Computed values

Task: estimate the DFT-PBE result for the (11-20) surface of δ-WN [P-6m2] (4.3 Å film) (remark: doubtful: it includes the strain energy of another functional's geometry).
Answer: γ_surf 2.01 J/m2

Q: What does DFT (LDA) give for the (010) FePdNi surface [Imm2] (7.0 Å film) (remark: doubtful: it includes the strain energy of another functional's geometry)?
A: The γ_surf is 2.69 J/m2.

Q: What does optB86b-vdW give for the (110) B2 KI surface (15.4 Å film) (remark: doubtful: it includes the strain energy of another functional's geometry)?
A: The γ_surf is 0.24 J/m2.
In the lab, KI (Fm-3m) shows a surface energy of 0.139 J/m² ((001) face, extrapolated to 0 K, cleavage or contact angle).

Task: estimate the DFT-PBEsol result for the (11-20) surface of MgAl [R-3m] (9.2 Å film) (remark: doubtful: it includes the strain energy of another functional's geometry).
Answer: γ_surf 0.80 J/m2

Task: estimate the PET-OMAD-S (machine-learned potential) result for the (110) AgCu surface [P4/nmm] (5.9 Å film).
Answer: γ_surf 1.37 J/m2

Q: What does DFT-r2SCAN give for the (110) fcc Al surface (9.9 Å film) (remark: doubtful: it includes the strain energy of another functional's geometry)?
A: The γ_surf is 1.14 J/m2.
In the lab, Al (Fm-3m) shows a mean surface energy of 1.14 J/m² (in ultra high vacuum or helium).

Task: estimate the DFT-PBEsol result for the (11-20) Ca2N surface [R-3m] (8.9 Å film).
Answer: γ_surf 0.90 J/m2

Q: What does r2SCAN+D3(BJ) give for the (110) cubic TaC surface (14.1 Å film)?
A: The γ_surf is 3.92 J/m2.
In the lab, TaC (phase not stated) shows a mean surface energy of 1.29 J/m² (1373 K).

Q: What does DFT-r2SCAN give for the (010) FeNiB2 surface [P2_1/m] (9.1 Å film) (remark: doubtful: it includes the strain energy of another functional's geometry)?
A: The γ_surf is 3.11 J/m2.

Q: What does AM05 give for the (11-20) surface of Al4PAs2Sb [R3m] (4.1 Å film) (remark: doubtful: it includes the strain energy of another functional's geometry)?
A: The γ_surf is 0.58 J/m2.

Q: What does PET-OMat-S+D3(BJ) (machine-learned potential) give for the (11-20) surface of InAlPAs [R3m] (10.1 Å film)?
A: The γ_surf is 0.75 J/m2.

Q: What does DFT-PBE give for the (100) BaZnAsF surface [P4/nmm] (4.2 Å film) (remark: doubtful: it includes the strain energy of another functional's geometry)?
A: The γ_surf is 0.56 J/m2.

Task: estimate the SevenNet-l3i5 (machine-learned potential) result for the (0001) Cu2Al3 surface [P-3m1] (15.0 Å film).
Answer: γ_surf 1.24 J/m2

Q: What does rigid-ion Morse (force field) give for the (11-20) surface of MgZn3O4 [P3m1] (8.2 Å film)?
A: The γ_surf is 1.27 J/m2.

Q: What does PBEsol+D3 give for the (100) surface of MgZn4S5 [I-4] (17.1 Å film) (remark: doubtful: it includes the strain energy of another functional's geometry)?
A: The γ_surf is 1.32 J/m2.

Q: What does DFT-PBEsol give for the (110) CsCl-type RbBr surface [Pm-3m] (8.6 Å film)?
A: The γ_surf is 0.17 J/m2.

Task: estimate the DFT-PBE result for the (001) Hf5Te4 surface [I4/m] (5.7 Å film).
Answer: γ_surf 1.01 J/m2

Task: estimate the PW91 result for the (0001) surface of α-quartz GeO2 [P3121] (7.7 Å film).
Answer: γ_surf 0.86 J/m2

Q: What does PBE+D3(BJ) give for the (0001) AuInSn surface [R-3m] (7.6 Å film) (remark: doubtful: it includes the strain energy of another functional's geometry)?
A: The γ_surf is 0.73 J/m2.

Task: estimate the PW91 result for the (11-20) In2CO surface [P3m1] (5.5 Å film) (remark: doubtful: it includes the strain energy of another functional's geometry).
Answer: γ_surf 1.02 J/m2

Task: estimate the DFT-PBE result for the (001) Sr2AuC surface [Cmcm] (7.5 Å film).
Answer: γ_surf 0.64 J/m2

Q: What does PBE+D4 give for the (110) Si2N2O surface [Cmc2_1] (18.8 Å film) (remark: doubtful: it includes the strain energy of another functional's geometry)?
A: The γ_surf is 2.06 J/m2.

Task: estimate the DFT-PBEsol result for a (0001)-oriented surface of low quartz (SiO2) (16.3 Å film).
Answer: γ_surf 2.38 J/m2
In experiments on SiO2 (quartz, P3121), the mean surface energy is 0.78 J/m² (powder).

Task: estimate the DFT-PBEsol result for the (001) CsSrBr3 surface [Pnma] (16.2 Å film).
Answer: γ_surf 0.22 J/m2

Task: estimate the PET-OMat-S (machine-learned potential) result for the (010) HfTiN surface [Cmmm] (15.0 Å film).
Answer: γ_surf 2.22 J/m2

Q: What does DFT-PBEsol give for the (001) InAs surface [Pa-3] (7.5 Å film) (remark: doubtful: it includes the strain energy of another functional's geometry)?
A: The γ_surf is 0.33 J/m2.
As measured, InAs (F-43m) has a surface energy of 0.43 J/m² (single crystal, (110) face, indentation).

Task: estimate the DFT (LDA) result for the (010) surface of Pt3Ge [C2/m] (11.7 Å film) (remark: doubtful: it includes the strain energy of another functional's geometry).
Answer: γ_surf 2.20 J/m2

Q: What does PW91 give for the (100) alpha-Pt2Si surface (11.8 Å film) (remark: doubtful: it includes the strain energy of another functional's geometry)?
A: The γ_surf is 1.46 J/m2.

Q: What does DFT-PBEsol give for the (111) surface of L12 TiPd3 [Pm-3m] (8.9 Å film)?
A: The γ_surf is 1.88 J/m2.

Task: estimate the RPBE result for the (10-10) surface of TaNb2N3 [R32] (8.8 Å film) (remark: doubtful: it includes the strain energy of another functional's geometry).
Answer: γ_surf 2.72 J/m2

Q: What does DFT-PBEsol give for the (001) TiNbN2 surface [I4_1/amd] (4.3 Å film)?
A: The γ_surf is 1.50 J/m2.

Task: estimate the DFT-PBE result for the (001) bcc Mo surface (7.9 Å film).
Answer: γ_surf 3.32 J/m2
As measured, Mo (Im-3m) has a mean surface energy of 1.96 J/m² (solid at melting point).